At the HSE06 hybrid DFT level, tetragonal In5TiSc4 in P4/mmm shows an average DOS within approximately ±0.2 eV of the Fermi level of 0.425 states/eV per atom, a spin polarisation near the Fermi level of 38.52 % and a highest spin magnetic moment among all atomic sites of 1.247 Bohr magnetons.

At the HSE06 hybrid DFT level, a (11-20)-oriented surface of trigonal Ni3Ti2Si4 in P-3m1 (5.7 Å thick) shows an average DOS within approximately ±0.2 eV of the Fermi level of 0.339 states/eV per atom.

According to GGA-PBEsol, Pd incorporated on the Li sublattice in ilmenite-type NbLiO3 (1-in-8 replacement) has a net spin magnetization integrated over the cell of 1 Bohr magnetons and a highest spin magnetic moment among all atomic sites of 0.709 Bohr magnetons.

According to vdW-DF3-opt1, a (100)-oriented surface of monoclinic AlB2P2As in C2 (10.3 Å thick) has a conduction band minimum below the vacuum level of 4.4 eV.

According to r2SCAN meta-GGA, P incorporated on the O sublattice in rhombohedral ZnSrO2 in R-3m (1-in-14 replacement) has a ΔE_sub of 5.1 eV.

At the HSE06 hybrid DFT level, a (110)-oriented surface of cubic AlGaCo2 in Fm-3m (8.0 Å thick) shows an average DOS within approximately ±0.2 eV of the Fermi level of 0.323 states/eV per atom.

At the r²SCAN+rVV10 level, a (10-11)-oriented surface of rhombohedral Al3Co2 in R-3m (4.7 Å thick) shows a computed E_gap of 0.0 eV.

At the EAM (force field) level, Ta2Co3 in Fdd2 (remark: doubtful: it relaxed to a cell whose proportions differ from the given one's by over 8%) shows a cell volume per atom of 13 Å³/atom.

According to HSE06 hybrid DFT, a (001) film of SrPd5Bi2 (about 12 Å thick (on the ordered crystal's own axes)) has a work function Φ of 4.4 eV.

At the MACE-MPA-0 (machine-learned potential) level, tetragonal Au2Sr4O in I4/mmm shows a single-crystal elastic constant C44 of 15.74 GPa, a highest Γ-point phonon frequency of the simulation cell of 246.7 cm⁻¹, a Hill-averaged Poisson ratio of 0.292, a polycrystalline longitudinal sound velocity of 3.060 km/s, a transverse elastic wave velocity in the polycrystal of 1.657 km/s and a θD from the mean sound velocity of 178.1 K.

According to GGA-PBEsol, Sn substituting for Ge (3-fold site) in ZrGe2N4 in R3m (1 in 8) has a ΔE_sub of 0.2 eV.

At the r2SCAN meta-GGA level, tetragonal YGe2TaO8 in I-4m2 shows a bulk modulus B0 of 206 GPa.

According to DFT-LDA, neutral Se on the As site (site 2 of 2) in rhombohedral Y8As4PSe3 in R-3m (calculated in a cell of 32 atoms) has an average DOS within approximately ±0.4 eV of the Fermi level of 0.319 states/eV per atom.

At the HSE06 hybrid DFT level, the (001) surface of La3Zn2 in I4/mmm (9.5 Å film) shows an average DOS within approximately ±0.2 eV of the Fermi level of 0.710 states/eV per atom.

According to optB88-vdW, monoclinic NbTaYLaO8 in C2 has an electron band mass of 3.01 m0.

At the HSE06 hybrid DFT level, a (11-20)-oriented surface of rhombohedral Sn6InCu3Au2 in R-3 (3.7 Å thick) (remark: doubtful: it includes the strain energy of another functional's geometry) shows a γ_surf of 0.5 J/m2.